Calculated properties

dissociative electron attachment to gas-phase GeN producing Ge⁻ and N (parent molecule: germanium mononitride) was studied in PBE0-D3(BJ)//ωB97X-D3(BJ) (remark: not checked against measurements), where its thermodynamic threshold (T = 0 K) equals 2.12 eV.
Within B2GP-PLYP-D3(BJ)//ωB97X-D3(BJ), the gas-phase dissociative electron attachment e⁻ + TeMe(CF3) → Te(CF3) + CH3⁻ (remark: not checked against measurements) is found to have a thermodynamic threshold (T = 0 K) of 2.33 eV.
Within CCSD(T)//ωB97X-D3(BJ), the appearance of I⁺ from gaseous SiClBr2I under electron impact (co-products: SiClBr2 + 2 e⁻) (remark: not checked against measurements) is found to have a thermodynamic threshold (T = 0 K) of 13.22 eV.
the gas-phase dissociative electron attachment e⁻ + MoCp(OH)2 → MoCp(OH) + OH⁻ was studied in r2SCAN-D4//ωB97X-D3(BJ) (remark: not checked against measurements; a ground state's spin is unsure), where its thermodynamic threshold (T = 0 K) equals 2.11 eV.